Relaxed structures from a DFT study of Ir(EtCp)(cod) adsorbed on Ir(211) precovered with 1.1 (EtCp) per nm²

They can include metastable forms and reference structures, such as a clean host or a free molecule. Learned potentials proposed many of the starting structures, and made any amorphous part.

A slab (C29H39Ir121), relaxed in rev-vdW-DF2 with the first 60 atoms held:
189
Lattice="13.643 0 0 -2.7286 13.3674 0 0 0 30" pbc="T T F"
Ir 6.822 0 6
Ir -0.273 1.337 6
Ir 6.276 2.674 6
Ir -0.819 4.01 6
Ir 5.73 5.347 6
Ir -1.364 6.684 6
Ir 5.184 8.02 6
Ir -1.91 9.357 6
Ir 4.639 10.694 6
Ir -2.456 12.031 6
Ir 2.183 0.446 6.788
Ir 8.732 1.782 6.788
Ir 1.637 3.119 6.788
Ir 8.186 4.456 6.788
Ir 1.091 5.792 6.788
Ir 7.64 7.129 6.788
Ir 0.546 8.466 6.788
Ir 7.094 9.803 6.788
Ir 0 11.139 6.788
Ir 6.549 12.476 6.788
Ir 11.187 0.891 7.575
Ir 4.093 2.228 7.575
Ir 10.642 3.565 7.575
Ir 3.547 4.901 7.575
Ir 10.096 6.238 7.575
Ir 3.002 7.575 7.575
Ir 9.55 8.912 7.575
Ir 2.456 10.248 7.575
Ir 9.004 11.585 7.575
Ir 1.91 12.922 7.575
Ir 0 0 8.363
Ir 6.549 1.337 8.363
Ir -0.546 2.674 8.363
Ir 6.003 4.01 8.363
Ir -1.091 5.347 8.363
Ir 5.457 6.684 8.363
Ir -1.637 8.02 8.363
Ir 4.912 9.357 8.363
Ir -2.183 10.694 8.363
Ir 4.366 12.031 8.363
Ir 9.004 0.446 9.151
Ir 1.91 1.782 9.151
Ir 8.459 3.119 9.151
Ir 1.364 4.456 9.151
Ir 7.913 5.792 9.151
Ir 0.819 7.129 9.151
Ir 7.367 8.466 9.151
Ir 0.273 9.803 9.151
Ir 6.822 11.139 9.151
Ir -0.273 12.476 9.151
Ir 4.366 0.891 9.938
Ir 10.914 2.228 9.938
Ir 3.82 3.565 9.938
Ir 10.369 4.901 9.938
Ir 3.274 6.238 9.938
Ir 9.823 7.575 9.938
Ir 2.729 8.912 9.938
Ir 9.277 10.248 9.938
Ir 2.183 11.585 9.938
Ir 8.732 12.922 9.938
Ir 13.346 1.334 10.723
Ir 6.247 2.67 10.717
Ir 12.8 4.006 10.72
Ir 5.699 5.342 10.711
Ir 12.253 6.682 10.721
Ir 5.158 8.019 10.721
Ir 11.707 9.35 10.723
Ir 4.615 10.692 10.72
Ir 11.161 12.028 10.726
Ir 4.069 13.351 10.716
Ir -0.025 11.136 11.449
Ir 2.157 0.442 11.453
Ir 8.7 1.769 11.457
Ir 1.608 3.113 11.454
Ir 8.15 4.448 11.456
Ir 1.066 5.782 11.454
Ir 7.608 7.134 11.456
Ir 0.516 8.461 11.453
Ir 7.065 9.808 11.481
Ir 6.521 12.459 11.479
Ir 10.649 3.558 12.249
Ir 11.198 0.876 12.278
Ir 4.091 2.231 12.297
Ir 3.546 4.892 12.316
Ir 10.096 6.251 12.254
Ir 3.011 7.566 12.283
Ir 9.553 8.944 12.289
Ir 2.46 10.239 12.28
Ir 9.006 11.589 12.288
Ir 1.906 12.94 12.283
Ir 6.54 1.33 13.09
Ir 13.09 2.672 13.149
Ir 5.998 4.016 13.098
Ir 12.549 5.344 13.147
Ir 5.462 6.675 13.118
Ir 4.911 9.357 13.113
Ir -2.18 10.704 13.13
Ir 4.358 12.029 13.144
Ir -2.727 13.361 13.14
Ir 11.999 8.027 13.155
Ir 8.964 0.481 13.759
Ir 1.856 1.768 13.758
Ir 8.426 3.122 13.792
Ir 1.33 4.444 13.78
Ir 7.892 5.784 13.78
Ir 0.767 7.124 13.766
Ir 7.349 8.424 13.768
Ir 0.234 9.803 13.778
Ir -0.291 12.468 13.776
Ir 6.767 11.122 13.9
Ir 10.81 2.258 14.495
Ir 10.274 4.887 14.495
Ir 3.202 6.236 14.54
Ir 9.737 7.515 14.502
Ir 2.648 8.918 14.542
Ir 2.074 11.557 14.499
Ir 4.314 0.845 14.59
Ir 3.753 3.538 14.6
Ir 9.202 10.203 14.575
Ir 8.624 12.953 14.557
H 7.46 2.777 15.73
C 6.936 11.162 16.075
H -0.001 6.603 16.317
H -1.549 11.148 16.254
C 4.031 7.054 16.359
C 3.712 8.51 16.374
C 8.075 10.233 16.399
C 7.493 12.525 16.353
H 5.06 6.705 16.48
H 4.489 9.264 16.509
H 5.942 10.931 16.482
C 5.017 1.174 16.649
C 3.575 1.303 16.569
C 3.263 2.763 16.567
C 5.594 2.494 16.68
C 4.53 3.467 16.65
C 9.267 10.996 16.694
C 8.896 12.427 16.656
H 6.856 13.353 16.665
C 7.026 2.801 16.79
H 6.982 4.975 16.762
H 7.897 9.23 16.796
H 2.87 0.559 16.941
H 2.313 3.141 16.947
C 2.836 6.371 16.939
C 2.322 8.637 16.92
H 5.56 0.288 16.98
H 4.677 4.479 17.021
H 2.739 5.308 17.142
H -0.58 8.879 17.069
H 1.809 9.578 17.113
C 1.775 7.322 17.179
H 9.468 13.189 17.186
H 7.556 1.972 17.291
C 0.342 6.94 17.325
C -1.92 11.317 17.277
C 7.378 4.159 17.388
H 8.47 4.286 17.419
H 10.597 9.458 17.352
H -2.079 12.401 17.393
C 10.433 10.533 17.524
C -0.569 8.059 17.802
H 12.042 7.694 17.905
H 0.268 6.049 17.972
H -1.136 11.015 17.988
H 6.981 4.268 18.41
H 10.139 10.643 18.589
Ir 3.366 7.684 18.665
H -0.243 8.461 18.776
H 4.345 10.154 19.152
H 5.159 5.808 19.417
H 2.83 5.307 19.809
C 4.216 9.267 19.789
H 6.325 9.017 19.865
H 2.103 9.707 19.908
C 4.593 6.556 19.988
C 3.199 6.264 20.203
C 2.875 9.004 20.242
C 5.469 8.861 20.541
H 6.452 6.978 20.997
C 5.429 7.381 20.964
H 1.335 6.568 21.174
C 2.396 6.789 21.375
H 5.639 9.522 21.413
C 2.568 8.309 21.565
H 5.028 7.273 21.984
H 1.646 8.731 21.991
H 2.655 6.243 22.302
H 3.366 8.526 22.293

A slab (C29H39Ir121), relaxed in rev-vdW-DF2 with the first 60 atoms held:
189
Lattice="13.643 0 0 -2.7286 13.3674 0 0 0 30" pbc="T T F"
Ir 6.822 0 6
Ir -0.273 1.337 6
Ir 6.276 2.674 6
Ir -0.819 4.01 6
Ir 5.73 5.347 6
Ir -1.364 6.684 6
Ir 5.184 8.02 6
Ir -1.91 9.357 6
Ir 4.639 10.694 6
Ir -2.456 12.031 6
Ir 2.183 0.446 6.788
Ir 8.732 1.782 6.788
Ir 1.637 3.119 6.788
Ir 8.186 4.456 6.788
Ir 1.091 5.792 6.788
Ir 7.64 7.129 6.788
Ir 0.546 8.466 6.788
Ir 7.094 9.803 6.788
Ir 0 11.139 6.788
Ir 6.549 12.476 6.788
Ir 11.187 0.891 7.575
Ir 4.093 2.228 7.575
Ir 10.642 3.565 7.575
Ir 3.547 4.901 7.575
Ir 10.096 6.238 7.575
Ir 3.002 7.575 7.575
Ir 9.55 8.912 7.575
Ir 2.456 10.248 7.575
Ir 9.004 11.585 7.575
Ir 1.91 12.922 7.575
Ir 0 0 8.363
Ir 6.549 1.337 8.363
Ir -0.546 2.674 8.363
Ir 6.003 4.01 8.363
Ir -1.091 5.347 8.363
Ir 5.457 6.684 8.363
Ir -1.637 8.02 8.363
Ir 4.912 9.357 8.363
Ir -2.183 10.694 8.363
Ir 4.366 12.031 8.363
Ir 9.004 0.446 9.151
Ir 1.91 1.782 9.151
Ir 8.459 3.119 9.151
Ir 1.364 4.456 9.151
Ir 7.913 5.792 9.151
Ir 0.819 7.129 9.151
Ir 7.367 8.466 9.151
Ir 0.273 9.803 9.151
Ir 6.822 11.139 9.151
Ir -0.273 12.476 9.151
Ir 4.366 0.891 9.938
Ir 10.914 2.228 9.938
Ir 3.82 3.565 9.938
Ir 10.369 4.901 9.938
Ir 3.274 6.238 9.938
Ir 9.823 7.575 9.938
Ir 2.729 8.912 9.938
Ir 9.277 10.248 9.938
Ir 2.183 11.585 9.938
Ir 8.732 12.922 9.938
Ir 13.351 1.333 10.721
Ir 6.246 2.67 10.724
Ir 12.802 4.002 10.721
Ir 5.701 5.337 10.722
Ir 12.254 6.681 10.716
Ir 5.159 8.019 10.726
Ir 11.708 9.35 10.716
Ir 4.615 10.693 10.722
Ir 11.162 12.031 10.727
Ir 4.07 13.356 10.727
Ir 8.156 4.449 11.446
Ir 0.518 8.46 11.449
Ir -0.023 11.143 11.446
Ir 2.161 0.452 11.475
Ir 8.704 1.768 11.451
Ir 1.612 3.103 11.475
Ir 1.069 5.778 11.453
Ir 7.603 7.132 11.459
Ir 7.064 9.811 11.488
Ir 6.521 12.458 11.483
Ir 10.093 6.248 12.249
Ir 11.199 0.874 12.278
Ir 4.091 2.234 12.288
Ir 10.645 3.557 12.252
Ir 3.55 4.901 12.327
Ir 3.009 7.57 12.297
Ir 9.547 8.937 12.275
Ir 2.464 10.225 12.293
Ir 9.006 11.591 12.281
Ir 1.92 12.936 12.281
Ir 0.004 -0.001 13.125
Ir 6.544 1.345 13.125
Ir 13.087 2.665 13.141
Ir 6.008 4.008 13.14
Ir 12.532 5.348 13.141
Ir 5.456 6.67 13.115
Ir 11.988 8.027 13.147
Ir 4.918 9.364 13.111
Ir -2.18 10.692 13.124
Ir 4.366 12.031 13.151
Ir 0.75 7.13 13.744
Ir 8.969 0.478 13.764
Ir 8.432 3.125 13.776
Ir 1.3 4.461 13.756
Ir 7.89 5.778 13.777
Ir 7.352 8.427 13.776
Ir 0.226 9.799 13.769
Ir -0.301 12.431 13.755
Ir 1.848 1.768 13.901
Ir 6.782 11.125 13.939
Ir 10.806 2.259 14.496
Ir 10.271 4.884 14.495
Ir 9.739 7.51 14.495
Ir 9.232 10.202 14.543
Ir 2.078 11.548 14.499
Ir 8.654 12.961 14.549
Ir 4.279 0.82 14.559
Ir 3.73 3.553 14.565
Ir 3.148 6.228 14.575
Ir 2.655 8.929 14.563
H 6.189 8.234 15.966
C 2.035 1.792 16.081
C 7.083 11.174 16.136
H 7.152 0.957 16.185
C 3.101 0.778 16.368
C 2.698 3.104 16.386
C 8.23 10.239 16.418
C 7.66 12.532 16.401
H 1.026 1.615 16.476
C 2.27 6.749 16.549
C 4.1 2.883 16.648
H 6.471 5.859 16.631
C 2.084 8.222 16.634
H 6.099 10.941 16.565
C 9.447 10.989 16.628
C 9.082 12.422 16.621
C 4.355 1.424 16.679
C 3.708 6.484 16.694
C 3.44 8.844 16.679
H 0.126 13.134 16.699
H 2.125 3.945 16.78
H 1.466 6.057 16.798
H 1.123 8.711 16.784
H 8.083 9.241 16.829
H 7.044 13.358 16.758
H 3.647 9.892 16.896
H -2.073 10.99 16.872
C 4.389 7.757 16.966
C 5.871 7.92 16.993
H 4.117 5.542 17.052
H 10.814 9.412 17.092
H 9.697 13.18 17.11
C 6.861 1.292 17.192
H 6.941 2.39 17.204
H 4.762 3.576 17.172
C 10.691 10.485 17.311
C 6.65 6.662 17.366
H 7.733 6.857 17.356
H 2.658 13.088 17.437
C 5.445 0.819 17.525
H 6.131 8.759 17.66
H 7.583 0.892 17.92
H 6.381 6.291 18.367
H 5.215 1.066 18.582
Ir 3.014 7.78 18.666
C 10.654 10.713 18.83
H 10.571 11.782 19.076
H 0.906 9.38 19.169
H 9.795 10.195 19.285
H -2.073 10.328 19.301
H 0.522 7.019 19.476
C 1.603 8.849 19.832
H 4.88 6.245 19.857
H 5.235 8.63 19.926
C 1.366 7.452 20.026
C 4.049 6.848 20.243
C 4.264 8.272 20.292
H 2.472 10.715 20.356
H 3.042 5.063 20.797
C 2.281 9.748 20.848
C 3.147 6.086 21.194
C 1.749 6.724 21.308
C 3.616 9.163 21.348
H 1.004 5.944 21.521
H 4.303 9.983 21.605
H 1.601 9.96 21.696
H 3.62 5.983 22.189
H 1.707 7.422 22.159
H 3.468 8.589 22.276

A slab (C29H39Ir121), relaxed in rev-vdW-DF2 with the first 60 atoms held:
189
Lattice="13.643 0 0 -2.7286 13.3674 0 0 0 30" pbc="T T F"
Ir 6.822 0 6
Ir -0.273 1.337 6
Ir 6.276 2.674 6
Ir -0.819 4.01 6
Ir 5.73 5.347 6
Ir -1.364 6.684 6
Ir 5.184 8.02 6
Ir -1.91 9.357 6
Ir 4.639 10.694 6
Ir -2.456 12.031 6
Ir 2.183 0.446 6.788
Ir 8.732 1.782 6.788
Ir 1.637 3.119 6.788
Ir 8.186 4.456 6.788
Ir 1.091 5.792 6.788
Ir 7.64 7.129 6.788
Ir 0.546 8.466 6.788
Ir 7.094 9.803 6.788
Ir 0 11.139 6.788
Ir 6.549 12.476 6.788
Ir 11.187 0.891 7.575
Ir 4.093 2.228 7.575
Ir 10.642 3.565 7.575
Ir 3.547 4.901 7.575
Ir 10.096 6.238 7.575
Ir 3.002 7.575 7.575
Ir 9.55 8.912 7.575
Ir 2.456 10.248 7.575
Ir 9.004 11.585 7.575
Ir 1.91 12.922 7.575
Ir 0 0 8.363
Ir 6.549 1.337 8.363
Ir -0.546 2.674 8.363
Ir 6.003 4.01 8.363
Ir -1.091 5.347 8.363
Ir 5.457 6.684 8.363
Ir -1.637 8.02 8.363
Ir 4.912 9.357 8.363
Ir -2.183 10.694 8.363
Ir 4.366 12.031 8.363
Ir 9.004 0.446 9.151
Ir 1.91 1.782 9.151
Ir 8.459 3.119 9.151
Ir 1.364 4.456 9.151
Ir 7.913 5.792 9.151
Ir 0.819 7.129 9.151
Ir 7.367 8.466 9.151
Ir 0.273 9.803 9.151
Ir 6.822 11.139 9.151
Ir -0.273 12.476 9.151
Ir 4.366 0.891 9.938
Ir 10.914 2.228 9.938
Ir 3.82 3.565 9.938
Ir 10.369 4.901 9.938
Ir 3.274 6.238 9.938
Ir 9.823 7.575 9.938
Ir 2.729 8.912 9.938
Ir 9.277 10.248 9.938
Ir 2.183 11.585 9.938
Ir 8.732 12.922 9.938
Ir 13.338 1.333 10.716
Ir 6.251 2.67 10.72
Ir 12.793 4.004 10.723
Ir 5.705 5.337 10.715
Ir 12.249 6.683 10.723
Ir 5.159 8.017 10.714
Ir 11.706 9.346 10.715
Ir 4.612 10.693 10.72
Ir 11.157 12.026 10.722
Ir 4.069 13.363 10.718
Ir 2.144 0.435 11.462
Ir 8.709 1.772 11.454
Ir 1.602 3.115 11.455
Ir 8.159 4.452 11.453
Ir 1.059 5.785 11.455
Ir 7.612 7.126 11.451
Ir 0.513 8.46 11.458
Ir 7.068 9.801 11.455
Ir -0.034 11.131 11.458
Ir 6.521 12.473 11.454
Ir 11.186 0.891 12.331
Ir 4.093 2.234 12.254
Ir 10.643 3.56 12.289
Ir 3.549 4.916 12.274
Ir 10.1 6.224 12.288
Ir 3.01 7.577 12.281
Ir 9.546 8.926 12.282
Ir 2.457 10.23 12.284
Ir 9.004 11.593 12.301
Ir 1.916 12.914 12.253
Ir 13.639 0.008 13.102
Ir 6.544 1.331 13.146
Ir -0.541 2.672 13.123
Ir -1.085 5.349 13.119
Ir 5.461 6.686 13.111
Ir 4.917 9.356 13.112
Ir 11.456 10.685 13.094
Ir 5.994 4.013 13.152
Ir -1.637 8.024 13.159
Ir 4.355 12.032 13.15
Ir 8.392 3.115 13.749
Ir 8.972 0.435 13.78
Ir 1.892 1.78 13.782
Ir 1.345 4.442 13.786
Ir 7.878 5.795 13.778
Ir 0.781 7.122 13.775
Ir 7.345 8.456 13.777
Ir 0.241 9.808 13.786
Ir 6.767 11.125 13.757
Ir -0.302 12.471 13.797
Ir 4.268 0.873 14.499
Ir 3.725 3.516 14.503
Ir 3.211 6.203 14.535
Ir 9.714 7.558 14.499
Ir 2.075 11.599 14.501
Ir 10.84 2.239 14.576
Ir 10.304 4.915 14.568
Ir 2.681 8.919 14.55
Ir 9.222 10.205 14.591
Ir 8.659 12.895 14.602
H -1.28 12.146 15.749
C 3.865 8.471 16.312
H 4.701 9.172 16.347
C 11.675 3.059 16.397
H 7.365 3.582 16.404
C 11.403 4.521 16.394
H 0.022 6.95 16.445
C 4.064 6.993 16.362
H 7.82 1.097 16.534
H 5.064 6.566 16.483
H 12.674 2.663 16.59
H 12.186 5.26 16.559
C 9.927 10.559 16.644
C 8.482 10.665 16.57
C 8.149 12.12 16.568
H 0.931 1.022 16.66
C 10.427 2.4 16.749
C 10.481 11.891 16.68
C 9.402 12.844 16.66
C 10.008 4.697 16.751
C -1.734 12.221 16.796
C 9.41 3.4 16.912
C 2.502 8.745 16.863
H 7.791 9.911 16.95
H 7.19 12.491 16.937
H 12.256 0.491 17.032
C 2.855 6.448 17.047
H 10.484 9.683 16.975
H 10.317 1.394 17.145
H 9.555 5.613 17.132
H -0.309 9.285 17.135
H 2.099 9.73 17.087
C 7.974 3.154 17.227
C 1.877 7.488 17.243
C 1.32 0.242 17.334
H 2.684 5.392 17.254
H -1.206 11.426 17.349
H 2.409 0.383 17.383
C 7.59 1.691 17.434
C 0.416 7.265 17.441
H 6.508 1.6 17.61
C -0.357 8.495 17.903
H 7.707 3.762 18.114
H 0.262 6.41 18.121
H -1.418 8.248 18.057
H 0.898 0.398 18.34
H 8.117 1.248 18.294
Ir 3.556 7.809 18.645
H 0.046 8.895 18.847
H 4.978 10.103 18.886
H 5.01 5.71 19.471
H 6.76 8.68 19.607
C 4.729 9.304 19.597
H 2.735 10.117 19.762
H 2.657 5.671 20.011
C 4.622 6.587 20.006
C 3.393 9.318 20.127
C 3.213 6.571 20.305
C 5.929 8.73 20.328
H 6.584 6.736 20.888
C 5.649 7.316 20.87
H 6.263 9.409 21.136
H 1.493 7.292 21.32
C 2.586 7.324 21.461
C 3.047 8.793 21.516
H 5.299 7.356 21.913
H 2.248 9.413 21.95
H 3.915 8.907 22.183
H 2.79 6.808 22.419

A slab (C29H39Ir121), relaxed in rev-vdW-DF2 with the first 60 atoms held:
189
Lattice="13.643 0 0 -2.7286 13.3674 0 0 0 30" pbc="T T F"
Ir 6.822 0 6
Ir -0.273 1.337 6
Ir 6.276 2.674 6
Ir -0.819 4.01 6
Ir 5.73 5.347 6
Ir -1.364 6.684 6
Ir 5.184 8.02 6
Ir -1.91 9.357 6
Ir 4.639 10.694 6
Ir -2.456 12.031 6
Ir 2.183 0.446 6.788
Ir 8.732 1.782 6.788
Ir 1.637 3.119 6.788
Ir 8.186 4.456 6.788
Ir 1.091 5.792 6.788
Ir 7.64 7.129 6.788
Ir 0.546 8.466 6.788
Ir 7.094 9.803 6.788
Ir 0 11.139 6.788
Ir 6.549 12.476 6.788
Ir 11.187 0.891 7.575
Ir 4.093 2.228 7.575
Ir 10.642 3.565 7.575
Ir 3.547 4.901 7.575
Ir 10.096 6.238 7.575
Ir 3.002 7.575 7.575
Ir 9.55 8.912 7.575
Ir 2.456 10.248 7.575
Ir 9.004 11.585 7.575
Ir 1.91 12.922 7.575
Ir 0 0 8.363
Ir 6.549 1.337 8.363
Ir -0.546 2.674 8.363
Ir 6.003 4.01 8.363
Ir -1.091 5.347 8.363
Ir 5.457 6.684 8.363
Ir -1.637 8.02 8.363
Ir 4.912 9.357 8.363
Ir -2.183 10.694 8.363
Ir 4.366 12.031 8.363
Ir 9.004 0.446 9.151
Ir 1.91 1.782 9.151
Ir 8.459 3.119 9.151
Ir 1.364 4.456 9.151
Ir 7.913 5.792 9.151
Ir 0.819 7.129 9.151
Ir 7.367 8.466 9.151
Ir 0.273 9.803 9.151
Ir 6.822 11.139 9.151
Ir -0.273 12.476 9.151
Ir 4.366 0.891 9.938
Ir 10.914 2.228 9.938
Ir 3.82 3.565 9.938
Ir 10.369 4.901 9.938
Ir 3.274 6.238 9.938
Ir 9.823 7.575 9.938
Ir 2.729 8.912 9.938
Ir 9.277 10.248 9.938
Ir 2.183 11.585 9.938
Ir 8.732 12.922 9.938
Ir 13.345 1.333 10.723
Ir 6.246 2.67 10.717
Ir 12.801 4.005 10.72
Ir 5.698 5.343 10.713
Ir 12.253 6.681 10.721
Ir 5.158 8.019 10.722
Ir 11.708 9.35 10.722
Ir 4.616 10.692 10.719
Ir 11.161 12.028 10.726
Ir 4.07 13.351 10.716
Ir -0.026 11.136 11.449
Ir 2.158 0.442 11.453
Ir 8.7 1.769 11.457
Ir 1.609 3.113 11.454
Ir 8.15 4.447 11.456
Ir 1.065 5.781 11.455
Ir 7.608 7.134 11.456
Ir 0.516 8.462 11.451
Ir 7.063 9.807 11.481
Ir 6.522 12.458 11.479
Ir 10.648 3.556 12.249
Ir 11.198 0.873 12.28
Ir 4.091 2.232 12.297
Ir 3.543 4.896 12.324
Ir 10.096 6.25 12.254
Ir 3.011 7.564 12.283
Ir 9.554 8.942 12.288
Ir 2.463 10.247 12.272
Ir 9.006 11.587 12.288
Ir 1.906 12.942 12.283
Ir 6.54 1.331 13.089
Ir 13.089 2.669 13.149
Ir 5.997 4.017 13.098
Ir 12.548 5.342 13.149
Ir 5.461 6.677 13.121
Ir 4.908 9.357 13.118
Ir -2.178 10.702 13.13
Ir 4.359 12.029 13.144
Ir -2.727 13.359 13.141
Ir 11.999 8.026 13.152
Ir 8.966 0.479 13.761
Ir 1.856 1.767 13.758
Ir 8.427 3.121 13.793
Ir 1.327 4.439 13.78
Ir 7.892 5.782 13.781
Ir 0.767 7.126 13.764
Ir 7.349 8.422 13.767
Ir 0.239 9.799 13.778
Ir -0.291 12.468 13.775
Ir 6.766 11.124 13.901
Ir 10.811 2.256 14.496
Ir 10.274 4.885 14.495
Ir 9.738 7.513 14.501
Ir 2.629 8.917 14.531
Ir 2.074 11.552 14.499
Ir 4.315 0.844 14.59
Ir 3.757 3.534 14.598
Ir 3.197 6.242 14.553
Ir 9.201 10.2 14.572
Ir 8.628 12.949 14.559
H 7.471 2.767 15.718
C 6.94 11.161 16.077
H -1.54 10.967 16.236
H -0.013 6.374 16.334
C 3.978 7.104 16.374
C 3.56 8.535 16.439
C 8.065 10.214 16.394
C 7.519 12.514 16.362
H 5.027 6.812 16.471
H 5.943 10.938 16.482
C 5.023 1.162 16.649
C 3.582 1.301 16.572
C 3.281 2.764 16.569
C 4.554 3.458 16.643
H 4.296 9.32 16.634
C 5.61 2.477 16.676
C 9.271 10.953 16.691
C 8.922 12.392 16.655
H 6.896 13.348 16.688
C 7.045 2.772 16.783
H 7.015 4.947 16.798
H 7.874 9.209 16.779
H 2.872 0.562 16.944
C 2.816 6.312 16.881
H 5.559 0.271 16.978
H 2.335 3.147 16.957
H 4.713 4.471 17.009
H 2.793 5.245 17.082
C 2.199 8.539 17.069
H -0.725 8.617 17.095
C 1.712 7.195 17.207
H 1.609 9.438 17.234
H 9.513 13.143 17.182
H 7.573 1.93 17.263
C 0.302 6.727 17.344
C -1.898 11.179 17.256
H -2.006 12.271 17.344
C 7.413 4.115 17.403
H 8.506 4.235 17.422
H 10.538 9.376 17.38
C 10.422 10.461 17.527
C -0.68 7.789 17.817
H 11.951 7.365 17.895
H 0.274 5.832 17.99
H -1.125 10.859 17.971
H 7.029 4.205 18.432
H 10.139 10.609 18.59
Ir 3.313 7.547 18.703
H -0.398 8.197 18.802
H 5.513 6.049 19.216
H 3.743 10.106 19.408
H 3.37 5.011 19.611
C 4.825 6.594 19.873
H 5.957 9.383 19.944
C 3.844 9.161 19.961
C 3.543 5.982 20.096
H 1.695 9.103 20.181
C 2.619 8.563 20.421
C 5.194 8.978 20.628
H 6.591 7.333 20.865
C 5.503 7.495 20.902
H 1.708 5.766 21.143
C 2.702 6.201 21.337
H 5.259 9.581 21.555
C 2.542 7.696 21.675
H 5.189 7.208 21.918
H 3.121 5.644 22.197
H 1.573 7.86 22.169
H 3.31 8.019 22.395

A slab (C29H39Ir121), relaxed in rev-vdW-DF2 with the first 60 atoms held:
189
Lattice="13.643 0 0 -2.7286 13.3674 0 0 0 30" pbc="T T F"
Ir 6.822 0 6
Ir -0.273 1.337 6
Ir 6.276 2.674 6
Ir -0.819 4.01 6
Ir 5.73 5.347 6
Ir -1.364 6.684 6
Ir 5.184 8.02 6
Ir -1.91 9.357 6
Ir 4.639 10.694 6
Ir -2.456 12.031 6
Ir 2.183 0.446 6.788
Ir 8.732 1.782 6.788
Ir 1.637 3.119 6.788
Ir 8.186 4.456 6.788
Ir 1.091 5.792 6.788
Ir 7.64 7.129 6.788
Ir 0.546 8.466 6.788
Ir 7.094 9.803 6.788
Ir 0 11.139 6.788
Ir 6.549 12.476 6.788
Ir 11.187 0.891 7.575
Ir 4.093 2.228 7.575
Ir 10.642 3.565 7.575
Ir 3.547 4.901 7.575
Ir 10.096 6.238 7.575
Ir 3.002 7.575 7.575
Ir 9.55 8.912 7.575
Ir 2.456 10.248 7.575
Ir 9.004 11.585 7.575
Ir 1.91 12.922 7.575
Ir 0 0 8.363
Ir 6.549 1.337 8.363
Ir -0.546 2.674 8.363
Ir 6.003 4.01 8.363
Ir -1.091 5.347 8.363
Ir 5.457 6.684 8.363
Ir -1.637 8.02 8.363
Ir 4.912 9.357 8.363
Ir -2.183 10.694 8.363
Ir 4.366 12.031 8.363
Ir 9.004 0.446 9.151
Ir 1.91 1.782 9.151
Ir 8.459 3.119 9.151
Ir 1.364 4.456 9.151
Ir 7.913 5.792 9.151
Ir 0.819 7.129 9.151
Ir 7.367 8.466 9.151
Ir 0.273 9.803 9.151
Ir 6.822 11.139 9.151
Ir -0.273 12.476 9.151
Ir 4.366 0.891 9.938
Ir 10.914 2.228 9.938
Ir 3.82 3.565 9.938
Ir 10.369 4.901 9.938
Ir 3.274 6.238 9.938
Ir 9.823 7.575 9.938
Ir 2.729 8.912 9.938
Ir 9.277 10.248 9.938
Ir 2.183 11.585 9.938
Ir 8.732 12.922 9.938
Ir 13.344 1.339 10.721
Ir 6.25 2.667 10.72
Ir 12.804 4.01 10.718
Ir 5.704 5.347 10.731
Ir 12.257 6.674 10.726
Ir 5.164 8.017 10.725
Ir 11.706 9.353 10.724
Ir 4.615 10.684 10.724
Ir 11.161 12.021 10.718
Ir 4.067 13.364 10.717
Ir 8.698 1.776 11.45
Ir -0.028 11.133 11.446
Ir 2.145 0.447 11.458
Ir 1.605 3.125 11.482
Ir 8.158 4.46 11.452
Ir 1.065 5.778 11.479
Ir 7.616 7.135 11.476
Ir 0.521 8.453 11.452
Ir 7.066 9.785 11.48
Ir 6.517 12.461 11.457
Ir 11.193 0.877 12.26
Ir 4.094 2.253 12.284
Ir 10.646 3.573 12.256
Ir 3.548 4.903 12.288
Ir 10.102 6.263 12.287
Ir 3.017 7.555 12.287
Ir 9.55 8.913 12.286
Ir 2.461 10.241 12.256
Ir 9.014 11.565 12.29
Ir 1.908 12.934 12.253
Ir 6.539 1.339 13.147
Ir 13.086 2.676 13.129
Ir 6.002 4.007 13.13
Ir 12.544 5.352 13.144
Ir 5.461 6.679 13.134
Ir 12.002 8.032 13.128
Ir 4.905 9.351 13.142
Ir -2.181 10.691 13.14
Ir 4.348 12.034 13.141
Ir 10.906 13.357 13.118
Ir 8.969 0.446 13.775
Ir 1.884 1.739 13.768
Ir 8.429 3.103 13.776
Ir 7.896 5.749 13.761
Ir 0.782 7.165 13.762
Ir 0.246 9.811 13.776
Ir 6.775 11.17 13.763
Ir -0.301 12.462 13.78
Ir 1.311 4.447 13.898
Ir 7.31 8.45 13.901
Ir 4.273 0.827 14.5
Ir 10.802 2.217 14.498
Ir 10.278 4.835 14.501
Ir 2.62 8.941 14.501
Ir 2.082 11.568 14.498
Ir 8.633 12.947 14.509
Ir 3.74 3.512 14.561
Ir 3.182 6.265 14.564
Ir 9.74 7.514 14.566
Ir 9.182 10.255 14.557
H 0.473 1.556 16.122
C 1.495 4.491 16.078
C 7.487 8.49 16.079
H 6.63 4.12 16.22
H -1.028 7.716 16.185
C 2.596 3.516 16.381
C 2.108 5.826 16.379
C 8.573 7.501 16.38
C 8.121 9.819 16.378
H 9.34 13.12 16.392
H 0.488 4.285 16.463
H 6.479 8.296 16.468
H 12.488 1.987 16.619
H 11.042 12.635 16.605
C 3.821 4.215 16.685
C 3.511 5.662 16.659
H 8.347 6.492 16.731
H 1.508 6.668 16.727
C 9.81 8.18 16.688
C 9.523 9.634 16.653
H 7.532 10.667 16.733
H 2.387 2.514 16.756
C -0.268 1.402 16.939
C 10.269 13.29 17.038
H -1.26 9.185 17.146
H 4.126 6.396 17.183
C -1.322 8.086 17.18
H 10.15 10.356 17.179
H 4.999 2.561 17.345
C 6.309 4.288 17.26
H 1.986 0.077 17.39
H 6.281 5.376 17.432
C 4.944 3.649 17.514
H 10.869 6.505 17.476
C 10.915 7.606 17.536
H 7.071 3.86 17.928
H -0.59 7.729 17.921
H 10.689 2.651 18.042
H 9.905 4.244 18.131
C 0.215 1.943 18.264
H 0.108 3.032 18.369
H -1.153 11.313 18.384
C 2.014 0.091 18.493
H 8.856 12.5 18.548
C 9.884 12.87 18.451
H 4.666 3.79 18.579
H 10.691 7.877 18.588
C 10.202 3.365 18.723
H 3.08 0.155 18.759
C 1.277 1.322 19.022
H 9.281 2.896 19.102
C -1.321 12.169 19.068
C 10.846 12.334 19.385
H 12.006 4.316 19.459
H 1.886 1.991 19.643
Ir 13.039 0.949 19.932
C 11.14 3.764 19.863
H -0.807 11.915 20.009
H 10.463 11.59 20.097
H 10.058 1.046 20.484
H 10.623 4.474 20.535
C 11.645 2.613 20.686
C 11.002 1.366 20.918
C 12.896 2.58 21.414
H -0.033 3.401 21.459
C 11.835 0.571 21.78
C 12.99 1.341 22.139
H 8.868 12.939 22.139
H 0.134 1.051 22.828
